When Ca3S2BrCl (Cm) is calculated with r²SCAN, the bulk modulus is 33 GPa.

When Sn4PbSeTe4 (No. 8) is calculated with PBEsol, the bulk modulus is 46 GPa.

We ran PET-OMat-S (machine-learned potential) on CaHfIr2Al intermetallic (No. 119) and found that its bulk modulus is 119 GPa.

When BaMgIn2 intermetallic (No. 225) is calculated with PET-OMAD-S (machine-learned potential), the bulk modulus is 35 GPa.

When ordered AlAs0.5Sb0.5 (No. 160) is calculated with PBEsol, the bulk modulus is 61 GPa.

When RbClF2 (No. 12) is calculated with PBEsol, the bulk modulus is 12 GPa.

We ran PBEsol on the sodium bismuth fluoride Na5BiF8 (No. 12) (remark: doubtful: it relaxed to a cell whose proportions differ from the given one's by over 8%) and found that its bulk modulus is 33 GPa.

We ran PET-OMat-S (machine-learned potential) on Li2RhO2F (P-3m1) and found that its bulk modulus is 98 GPa.